DFT results

At the PBEsol on r2SCAN geometries level, a single Zn interstitial in bond-switching amorphous SiO2 of ordinary density (ground-state site in each structural model, averaged over models) (remark: not checked against measurements; the glass is a bond-switching model) shows a trap level E_t − E_v (+2/0) of 2.13 eV.
According to PBE0-D3(BJ), gaseous YCl2(NEt2) has a permanent dipole moment of 4.34 D, a HOMO eigenvalue of -6.37 eV, a calculated HOMO–LUMO gap of 4.58 eV, a zero-point vibrational correction of 365.8 kJ mol⁻¹, a standard entropy S° at 298 K of 469 J/(mol K) and an ω of the strongest IR band (harmonic) of 2963 cm^-1.
According to r2SCAN+rVV10, F2 adsorbed on chlorinated monoclinic HfO2(-111), with 2.3 terminal Cl and 6.9 bridging Cl per nm² (coverage 0.76 per nm², intact) (remark: at best metastable, as a reacted form is lower in r2SCAN+rVV10) has a sum of the net atomic Bader charges over the adsorbate of -0.29 e and a vacuum energy level shift on adsorption of 0.33 eV.
According to LAK on r2SCAN geometries, an O atom (bonded to 1 In, 1 Ga and 2 Zn; 3.76 Å from the defect) at interstitial H (charge -1; as a hydroxyl; nearest metals Zn at 2.4 Å, Zn at 2.6 Å, In at 2.7 Å, In at 2.7 Å and Zn at 2.8 Å) in amorphous In-Ga-Zn-O (In:Ga:Zn = 2:1:3) (remark: such values missed their lab check; a learned potential made the glass; it may ionize in a larger cell; metals trap two of the electrons, and in HSE06 such forms are almost never as stable as charge +1; includes a lasting rearrangement of the glass) has an electric quadrupole coupling constant C_Q of the O-17 nucleus of -2.39 MHz.
At the PBE0-D3(BJ) level, the gas-phase reaction SnH2(NHMe2) → SnH2 + HNMe2 (remark: not checked against measurements) shows a bond strength as the dissociation enthalpy at T = 298 K of 106.4 kJ mol⁻¹ and a reaction entropy at 298 K and 1 bar of 149 J/(mol K).
At the DFT-r2SCAN level, a Sn-for-Ga substitution (Sn(Ga)) in β-gallium oxide (C2/m, No. 12) (defect with net charge +1 on a six-coordinate (octahedral) Ga site) shows a Sn displacement from the ideal lattice site of 0.02 Å.
According to r2SCAN-D4/SMD//B3LYP-D4, the reaction HF + Si(OH)2(CH2Cl)(OSiH3) → SiH3(OH) + SiF(OH)2(CH2Cl) in aqueous solution (1 molar in pure water, molecules treated as undissociated, explicit solvent omitted) (remark: checked against only a few measurements; the continuum hydrates HF too weakly) has a Gibbs free energy of reaction at 25 °C of -29.7 kJ mol⁻¹.
At the r2SCAN+rVV10 level, the reaction AlEt3 → AlEt2* + Et* (AlEt3 = triethylaluminium) at a full inhibitor layer of (dimethylamino)trimethylsilane (bound by SiMe3(NMe2) → SiC5H14N* + ½ H2; 1.9 per nm²), less one molecule per cell, on bare Ru(0001) (1.57 nm² cell) (remark: not checked against measurements) shows an E_TS − E(separated reactants) of -2.39 eV and an E_a from the adsorbed state of 0.11 eV.